Simulation summary

At the DFT-PBE level, the GaAlNAs (11-20) surface in P3m1 (d_slab = 3.5 Å) shows a theoretical electronic band gap of 2.17 eV.